First-principles data

We ran r2SCAN on V2La5KO13 in C2/m, No. 12 and found that its VB1–VB2 splitting is 0.02 eV.

We ran r2SCAN on InGa3O6 in Cm and found that its VB1–VB2 splitting is 0.22 eV.

We ran r²SCAN+rVV10 on AgLaTe2 in Amm2, No. 38 and found that its VB1–VB2 splitting is 0.25 eV.

When PbK2GeBr6 in R3, No. 146 is calculated with r²SCAN+rVV10, the VB1–VB2 splitting is 1.48 eV.

When RaSeS2 in P-421m, No. 113 is calculated with r²SCAN+rVV10, the VB1–VB2 splitting is 0.00 eV.

When γ-tantalum oxynitride is calculated with r2SCAN, the VB1–VB2 splitting is 0.31 eV.

We ran r2SCAN on indium phosphate in I-4, No. 82 and found that its VB1–VB2 splitting is 0.02 eV.

When PbKCl3 in Cmcm, No. 63 is calculated with r²SCAN+rVV10, the VB1–VB2 splitting is 0.43 eV.

We ran r2SCAN on Rb3CdZn2F9 in P-3m1 and found that its VB1–VB2 splitting is 0.00 eV.

We ran r2SCAN on PtAgF5 in C2/c, No. 15 and found that its VB1–VB2 splitting is 0.00 eV.

We ran r2SCAN on LaTl2CsF6 in R3, No. 146 and found that its VB1–VB2 splitting is 0.32 eV.

When double perovskite NbSmSr2O6 is calculated with r2SCAN, the VB1–VB2 splitting is 0.00 eV.